DFT results

- neutral Ti atom interacting with a neutral Re atom in vacuum, lowest potential curve found, separated-atom asymptote set to zero: scalar-relativistic CCSD(T) (remark: not checked against measurements) E_int at R = 0.9 Å 214.7 eV
- neutral Si atom interacting with a neutral Pd atom in vacuum, lowest potential curve found, separated-atom asymptote set to zero: scalar-relativistic ωB97M-V (remark: not checked against measurements) E_int at R = 1.8 Å -1.412 eV, E_int at R = 2 Å -2.575 eV
- neutral Ar atom interacting with a neutral Ta atom in vacuum, lowest potential curve found, separated-atom asymptote set to zero: scalar-relativistic ωB97M-V (remark: not checked against measurements) E_int at R = 0.7 Å 576.2 eV, E_int at R = 0.8 Å 353.6 eV, E_int at R = 0.9 Å 221.3 eV
- Br–Br pair (neutral atoms, isolated), lowest potential curve found, separated-atom asymptote set to zero: scalar-relativistic r²SCAN (remark: not checked against measurements) E_int at R = 0.7 Å 615.0 eV, E_int at R = 0.8 Å 368.9 eV, E_int at R = 0.9 Å 234.4 eV, E_int at R = 1 Å 153.8 eV, E_int at R = 1.1 Å 101.9 eV, E_int at R = 1.2 Å 67.04 eV
- neutral Br atom interacting with a neutral Pb atom in vacuum, lowest potential curve found, separated-atom asymptote set to zero: scalar-relativistic ωB97M-V (remark: not checked against measurements; lacks spin-orbit coupling, which matters here) E_int at R = 1.1 Å 163.4 eV, E_int at R = 1.2 Å 107.0 eV, E_int at R = 1.3 Å 70.82 eV, E_int at R = 1.4 Å 46.94 eV, E_int at R = 1.5 Å 30.80 eV, E_int at R = 1.6 Å 19.74 eV
- an isolated pair of neutral Na and Zn atoms, lowest electronic state found, relative to the separate atoms: scalar-relativistic PBE0 (remark: not checked against measurements) E_int at R = 1.6 Å 5.931 eV, E_int at R = 1.8 Å 3.277 eV, E_int at R = 2 Å 1.774 eV, E_int at R = 2.2 Å 0.901 eV, E_int at R = 2.4 Å 0.399 eV, E_int at R = 2.6 Å 0.122 eV
- neutral N atom interacting with a neutral Hf atom in vacuum, lowest potential curve found, separated-atom asymptote set to zero: scalar-relativistic Hartree-Fock (remark: not checked against measurements; lacks spin-orbit coupling, which matters here) E_int at R = 1.4 Å 2.220 eV, E_int at R = 1.5 Å -0.019 eV
- neutral Tc atom interacting with a neutral Pt atom in vacuum, lowest potential curve found, separated-atom asymptote set to zero: scalar-relativistic Hartree-Fock (remark: not checked against measurements) E_int at R = 0.9 Å 413.2 eV, E_int at R = 1 Å 250.3 eV
- neutral Si atom interacting with a neutral Ca atom in vacuum, lowest potential curve found, separated-atom asymptote set to zero: scalar-relativistic CCSD(T) (remark: not checked against measurements) E_int at R = 0.15 Å 9941.8 eV, E_int at R = 0.2 Å 5703.4 eV, E_int at R = 0.25 Å 3599.4 eV, E_int at R = 0.3 Å 2465.5 eV, E_int at R = 0.35 Å 1757.6 eV, E_int at R = 0.4 Å 1240.9 eV
- an isolated pair of neutral K and W atoms, lowest electronic state found, relative to the separate atoms: scalar-relativistic LDA (remark: not checked against measurements) E_int at R = 0.7 Å 601.4 eV, E_int at R = 0.8 Å 361.4 eV, E_int at R = 0.9 Å 221.7 eV
- an isolated pair of neutral N and Ar atoms, lowest electronic state found, relative to the separate atoms: scalar-relativistic CCSD(T) (remark: not checked against measurements) E_int at R = 2.4 Å 0.422 eV, E_int at R = 2.6 Å 0.191 eV, E_int at R = 2.8 Å 0.079 eV, E_int at R = 3 Å 0.026 eV
- neutral Ne atom interacting with a neutral Ga atom in vacuum, lowest potential curve found, separated-atom asymptote set to zero: scalar-relativistic Hartree-Fock (remark: not checked against measurements) E_int at R = 0.15 Å 10390.6 eV, E_int at R = 0.2 Å 5946.0 eV, E_int at R = 0.25 Å 3799.2 eV, E_int at R = 0.3 Å 2512.8 eV, E_int at R = 0.35 Å 1693.5 eV, E_int at R = 0.4 Å 1177.9 eV
- an isolated pair of neutral Y and Te atoms, lowest electronic state found, relative to the separate atoms: scalar-relativistic ωB97M-V (remark: not checked against measurements) E_int at R = 1.4 Å 56.00 eV, E_int at R = 1.5 Å 38.80 eV, E_int at R = 1.6 Å 26.52 eV, E_int at R = 1.8 Å 10.89 eV, E_int at R = 2 Å 2.659 eV, E_int at R = 2.2 Å -1.414 eV
- an isolated pair of neutral Li and Ni atoms, lowest electronic state found, relative to the separate atoms: scalar-relativistic MP2 (remark: not checked against measurements) E_int at R = 0.7 Å 58.45 eV, E_int at R = 0.8 Å 32.87 eV, E_int at R = 0.9 Å 19.33 eV, E_int at R = 1.4 Å 1.651 eV, E_int at R = 1.5 Å 0.555 eV, E_int at R = 1.6 Å -0.238 eV
- neutral Na atom interacting with a neutral Te atom in vacuum, lowest potential curve found, separated-atom asymptote set to zero: scalar-relativistic CCSD(T) (remark: not checked against measurements; the basis may hold a barely bound electron too tightly) E_int at R = 0.2 Å 10212.8 eV, E_int at R = 0.4 Å 2076.6 eV
- an isolated pair of neutral Sb and Ta atoms, lowest electronic state found, relative to the separate atoms: scalar-relativistic r²SCAN (remark: not checked against measurements; lacks spin-orbit coupling, which matters here) E_int at R = 1.8 Å 8.017 eV, E_int at R = 2 Å 0.890 eV, E_int at R = 2.2 Å -2.099 eV, E_int at R = 2.4 Å -2.999 eV
- neutral Cr atom interacting with a neutral Sb atom in vacuum, lowest potential curve found, separated-atom asymptote set to zero: scalar-relativistic PBE0 (remark: not checked against measurements) E_int at R = 0.7 Å 618.8 eV, E_int at R = 0.8 Å 384.2 eV, E_int at R = 0.9 Å 250.9 eV, E_int at R = 1 Å 166.6 eV, E_int at R = 1.1 Å 110.7 eV, E_int at R = 1.2 Å 72.79 eV
- neutral Y atom interacting with a neutral W atom in vacuum, lowest potential curve found, separated-atom asymptote set to zero: scalar-relativistic MP2 (remark: not checked against measurements; lacks spin-orbit coupling, which matters here) E_int at R = 1.1 Å 135.7 eV, E_int at R = 1.2 Å 84.14 eV, E_int at R = 1.3 Å 51.73 eV, E_int at R = 1.4 Å 30.68 eV, E_int at R = 1.8 Å 1.210 eV
- neutral Mn atom interacting with a neutral Fe atom in vacuum, lowest potential curve found, separated-atom asymptote set to zero: scalar-relativistic MP2 (remark: not checked against measurements) E_int at R = 0.6 Å 547.3 eV, E_int at R = 0.7 Å 292.9 eV, E_int at R = 0.8 Å 164.4 eV, E_int at R = 0.9 Å 92.71 eV, E_int at R = 1.8 Å 2.488 eV, E_int at R = 2 Å 0.834 eV
- neutral Fe atom interacting with a neutral W atom in vacuum, lowest potential curve found, separated-atom asymptote set to zero: scalar-relativistic Hartree-Fock (remark: not checked against measurements) E_int at R = 0.3 Å 10530.0 eV, E_int at R = 0.35 Å 6978.3 eV, E_int at R = 0.4 Å 4714.7 eV, E_int at R = 0.45 Å 3277.9 eV, E_int at R = 0.5 Å 2344.6 eV, E_int at R = 0.6 Å 1264.8 eV
- an isolated pair of neutral Br and Hf atoms, lowest electronic state found, relative to the separate atoms: scalar-relativistic PBE0 (remark: not checked against measurements; lacks spin-orbit coupling, which matters here) E_int at R = 1.8 Å 2.762 eV, E_int at R = 2 Å -1.962 eV, E_int at R = 2.2 Å -3.853 eV
- neutral Co atom interacting with a neutral Sn atom in vacuum, lowest potential curve found, separated-atom asymptote set to zero: scalar-relativistic ωB97M-V (remark: not checked against measurements) E_int at R = 2.2 Å -1.115 eV
- an isolated pair of neutral Zr and Rh atoms, lowest electronic state found, relative to the separate atoms: scalar-relativistic CCSD(T) (remark: not checked against measurements) E_int at R = 1.6 Å 2.451 eV, E_int at R = 1.8 Å -3.431 eV
- an isolated pair of neutral He and Cs atoms, lowest electronic state found, relative to the separate atoms: scalar-relativistic LDA (remark: not checked against measurements) E_int at R = 0.1 Å 7342.8 eV, E_int at R = 0.125 Å 5090.5 eV, E_int at R = 0.15 Å 3732.9 eV, E_int at R = 0.2 Å 2227.8 eV, E_int at R = 0.25 Å 1425.8 eV, E_int at R = 0.3 Å 953.4 eV